Formula  System  Method  Remark  Result
clean Ru(0001) surface  surface Ru atom (bonded to 9 Ru, and to O of the adsorbate; 0.1 Å above the adsorbate-free surface's top heavy atom; one of 3 alike) beside intact adsorbed RuO4, coverage 0.99 per nm²  r2SCAN ΔSCF on r2SCAN+rVV10 geometries  its lab check passed, but had no case like this; partly dissociated, with a bond stretched by over 18%; at best metastable, as a reacted form is lower  Ru 3d5/2 core-level binding energy relative to E_F (calibrated against one experimental peak) 279.94 eV; ΔE_B(Ru 3d5/2) relative to the substrate line -0.05 eV; initial-state Ru 3d5/2 chemical shift referenced to the substrate signal 0.01 eV; ΔBE_final(Ru 3d5/2) vs. substrate peak -0.06 eV
bare (110) face of RuAl  surface Ru atom (bonded to 6 Al and 4 Ru, and to C and O of the adsorbate; 0.1 Å above the adsorbate-free surface's top heavy atom) beside reacted HCOOH (split into CHO2 (on Al and Ru) and H (on Ru)), coverage 1.00 per nm²  RPBE ΔSCF on r2SCAN+rVV10 geometries  its lab check passed, but had no case like this; its calibration, in a metal, may not carry over; other products may be lower  Ru 3d5/2 core-level binding energy relative to E_F (calibrated against one experimental peak) 278.77 eV